DFT results

When an O atom (bonded to 1 In, 1 Ga and 1 Zn; 3.53 Å from the defect) at an O vacancy holding two H (charge +2; as one H on metal and a hydroxyl; the missing O was bonded to 2 Ga and 2 Zn; nearest metals Ga at 1.8 Å, Ga at 1.9 Å, Zn at 2.6 Å, Zn at 3.4 Å and Zn at 3.6 Å) in amorphous InGaZnO4 of low density (5.24 g/cm³) is calculated with r²SCAN (remark: such values missed their lab check; a learned potential made the glass; includes a lasting rearrangement of the glass), the ¹⁷O quadrupole coupling constant (C_Q) is 4.42 MHz and the quadrupolar asymmetry is 0.27.
When the reaction Hf(NMe2)4 → C8H23HfN4* + H* (by C-H scission; Hf(NMe2)4 = tetrakis(dimethylamido)hafnium) at a full inhibitor layer of 1-hexyne (bound by BuCCH → C6H9* + ½ H2; 6.3 per nm²), less one molecule per cell, on bare Ru(0001) (1.57 nm² cell, gas at 10 Pa) is calculated with transition-state theory on rev-vdW-DF2//r2SCAN+rVV10 (remark: not checked against measurements; from a constrained structure, not a true saddle; with estimated vibrations), the activation energy for reaction out of the adsorbed state from the Arrhenius equation at 250 °C is 4.14 eV, the log10 of the surface reaction rate constant relative to the adsorbed state, k in s⁻¹, T = 250 °C is -31.3 and the log10 of the reactive sticking probability at 250 °C is -46.5.
We ran HSE06-D3(BJ)//r2SCAN+rVV10 with a ωB97M-V cluster correction on the etch step (*Si)SiF3 + HF(g) + HF(g) → *SiH + HF(g) + SiF4(g) (HF breaking the last Si-Si back bond, with a second HF as the proton's relay; once the site has reacted with 2 HF) on Si(110), with one H on each top Si atom (1.25 nm² cell) (remark: not checked against measurements) and found that its co-adsorption energy of the two reactant molecules (negative if bound) is -0.55 eV.
When aluminium diboride (AlB2) [P6/mmm] is calculated with r2SCAN+SOC (remark: not checked against measurements), the combined area of the spin-up and spin-down Fermi surfaces is 33.4 Å⁻², the mean Fermi velocity v_F is 15.8 ×10⁵ m/s and the N(E_F) is 0.117 states/(eV atom).
We ran PW6B95-D3(BJ)//ωB97X-D3(BJ) on the vapor-phase ligand metathesis of WF6 with AlH3 giving WHF5 and AlH2F (remark: not checked against measurements) and found that its ΔH_TS (298 K, singlet, step 1 of 2, vs. separated reactants) is -2.1 kJ/mol.
We ran BEEF-vdW on rescaled rev-vdW-DF2 geometries on a single Sb-for-Ir substitution 0.8 Å under the terminating Si plane of IrSi(011) (Sb relaxes to an off-site position, axes chosen so that b < a < c) (remark: the same calculation in rev-vdW-DF2 missed its lab check on pure metals; metastable, as the impurity lies lower away from the site) and found that its substitution energy of Sb for Ir (Sb referenced to gas-phase SbH3 minus 3/2 H2, Ir to solid Ir) is -0.58 eV.
We ran r2SCAN+rVV10 on a Cl atom (bonded to Si) of intact adsorbed SiCl4 on clean NiSi(010) surface (indexed in Pnma with b as the shortest axis) (surface coverage 0.89 nm⁻²) (remark: the thin slab distorts; the surface is metastable, as it has a lower form; at best metastable, as a reacted form is lower) and found that its bond distance R(Cl–Si) is 2.05 Å and its perpendicular height above the outermost heavy atom of the adsorbate-free substrate is 4.0 Å.
We ran harmonic transition-state theory on rev-vdW-DF2 on the reaction Ir(CH3C(O)CHC(CH2)O)(CO)2* → Ir(CO)2* + CH3C(O)CHC(CH2)O* on Al/Ir-terminated IrAl(110) (remark: this method missed its lab check on barriers) and found that its log10(k_f/s⁻¹) at 200 °C is 3.4, its log10(k_f/s⁻¹) at 300 °C is 5.3, its log10(k_f/s⁻¹) at 400 °C is 6.6 and its common logarithm of the rate constant of the back reaction in s⁻¹ per site, at 300 °C and unit coverages is 1.1.
When an unsupported Ø 0.81 nm nanowire with [2-1-10] axial orientation, made of osmium (Os) [P63/mmc] (10-atom repeat unit, axial transport at 300 K) is calculated with PBEsol on rescaled r2SCAN geometries (remark: not checked against measurements; functionals differ widely on its moments; its moments gain little, and may vanish with more k-points), the ballistic conductance at E − E_F = -0.2 eV is 8.78 G₀, the ballistic conductance at E − E_F = -0.1 eV is 9.15 G₀, the ballistic conductance at E − E_F = +0.1 eV is 11.0 G₀ and the ballistic conductance at E − E_F = +0.2 eV is 11.5 G₀.
When a Ga atom (neighbours O at 1.86, 1.90 and 1.99 Å; H at 1.57 Å; nearest metal Ga at 3.06 Å; 1.57 Å from the defect) at an O vacancy holding two H (charge 0; as two H on metals; the missing O was bonded to 3 Ga; nearest metals Ga at 1.6 Å, Ga at 2.2 Å, Ga at 3.1 Å, Zn at 3.2 Å and Ga at 3.3 Å) in amorphous GaZnO_x (Ga/Zn = 2/1) is calculated with r²SCAN (remark: such values missed their lab check; a learned potential made the glass), the ⁷¹Ga QCC (C_Q) is -21.7 MHz and the quadrupolar asymmetry is 0.86.
When zinc blende AlN with Be on 2.08% of the cation sites and O on 2.08% of the anion sites (stress-free, one quasi-random Al47BeN47O cell) is calculated with GGA-PBEsol (remark: the same calculation in HSE06 missed its lab check), the computed electronic band gap (counting any defect levels) is 3.11 eV.
When an O atom (neighbours Ga at 1.90 Å (which has 5 O), Ga at 1.99 Å (5 O), In at 2.22 Å (6 O), In at 2.37 Å (6 O)) in non-crystalline In–Ga–Zn oxide with [In]:[Ga]:[Zn] = 2:3:1 (defect-free, melt-quenched sample 2) is calculated with r²SCAN (remark: not checked against measurements; a learned potential made the glass), the initial-state contribution to the O 1s binding energy shift from the average over O atoms in the defect-free film is 0.64 eV.